Simulation summary

heavily doped GaAs (F-43m) with 3.12% substitution of Ga by Hf ([Hf] = 6.9×10²⁰ cm⁻³), periodic dopants in the neutral charge state, lattice vectors of the r2SCAN-relaxed undoped host, spin-orbit effects omitted | DFT (r2SCAN) (remark: not checked against measurements; dopant states pin the Fermi level, so the carrier count is an estimate) | band-center energy of the second-lowest Hf d level in the majority-spin conduction band, referenced to the VBM 2.07 eV | second-lowest majority-spin Hf d conduction-band level bottom above the VBM 1.76 eV | top of the next-to-lowest majority-spin-channel Hf d band inside the conduction band, referenced to the VBM 2.23 eV | occupancy of the second-lowest spin-majority Hf d band inside the conduction band 0.0 % | percentage of the second-lowest majority-spin Hf d level in the conduction band residing on the Hf atom 29 %